Simulation summary

Calculations on Ta2O3 (R-3) with DFT (r2SCAN) yield a formation energy from the elements of -2.60 eV per atom.